amorphous Ga-Zn oxide (Ga:Zn = 5:1), Ga atom (bonded to 4 O; 3.80 Å from the defect) at an O vacancy with one H 2.4 Å away (charge -1; as H on metal; the missing O was bonded to 2 Ga and 1 Zn; the metals nearest to the vacant site are Ga at 1.5 Å, Zn at 1.7 Å, Ga at 2.1 Å, Ga at 2.6 Å and Ga at 2.9 Å) / r²SCAN (remark: not checked against measurements; a learned potential made the glass; metals trap two of the electrons; without the cell's charged background, about 0.2 eV higher per unit of positive charge; with the core hole its sign may differ) / initial-state chemical shift of the Ga 1s binding energy from its mean in the defect-free film: -0.10 eV / initial-state Ga 1s core-level binding energy shift relative to the same atom in the defect-free structure: -0.16 eV
a-InGaZnO (In:Ga:Zn = 2:3:1), Ga atom (bonded to 5 O; 3.95 Å from the defect) at an O vacancy (charge +2; the missing O was bonded to 1 In, 1 Ga and 1 Zn; nearest metals Zn at 2.3 Å, In at 2.4 Å, Ga at 2.6 Å, In at 3.0 Å and In at 3.2 Å) / r²SCAN (remark: not checked against measurements; a learned potential made the glass; includes a lasting rearrangement of the glass; without the cell's charged background, about 0.2 eV higher per unit of positive charge; with the core hole its sign may differ) / initial-state chemical shift of the Ga 1s binding energy from its mean in the defect-free film: 0.24 eV / initial-state Ga 1s core-level binding energy shift relative to the same atom in the defect-free structure: 0.52 eV